DFT results

Q: What does HSEsol give for Ag15Cd8Ge8BCSe31 (space group P1)?
A: The ΔEf is -0.31 eV per atom.

Task: estimate the r2SCAN+U result for GdGaTiO5 (space group Pbam).
Answer: volume 11.6 Å^3/atom